Simulation summary

DFT-PBEsol predicts that Al4CoTi in Amm2, orthorhombic has a heat of formation of -0.4 eV atom⁻¹.
SevenNet-0 (machine-learned potential) gives NbCa5O6 in C2/m, monoclinic a heat of formation of -2.6 eV atom⁻¹.
PET-MAD-S 1.6 (machine-learned potential) predicts that ScKSe2 in R-3m, rhombohedral has a heat of formation of -1.9 eV atom⁻¹.
PET-OMat-S (machine-learned potential) gives AgAuIn3Ni in I4/mmm, tetragonal a heat of formation of 0.0 eV atom⁻¹.
DFT-PBEsol gives TlYSeTe in P-6m2, hexagonal a heat of formation of -1.2 eV atom⁻¹.
BEEF-vdW gives VGa4 in Im-3m (remark: doubtful: it includes the strain energy of another functional's geometry) a heat of formation of -0.1 eV atom⁻¹.
DFT-r2SCAN predicts that In2TlHg3Y3Mg3 in Imm2, orthorhombic has a heat of formation of -0.4 eV atom⁻¹.
DFT-HSE06 gives Ag8Ge in I4/mmm (remark: doubtful: it includes the strain energy of another functional's geometry) a heat of formation of 0.1 eV atom⁻¹.